PBE+D3(BJ) gives InGaS2 (space group Pm) a V/N of 24 Å3/atom.
DFT (PBEsol) gives NaTiNBr (space group R3m) (-1% biaxial strain in the (11-20) plane) a V/N of 16 Å3/atom.
PBE+U predicts that Ti$_{7}$FeNa$_{3}$O$_{17}$ (space group Cm) has a V/N of 13 Å3/atom.
SevenNet-0 (machine-learned potential) gives Hg$_{4}$Cd$_{4}$S$_{7}$Se (space group Pm) (+0.5% biaxial strain in the (001) plane) a V/N of 27 Å3/atom.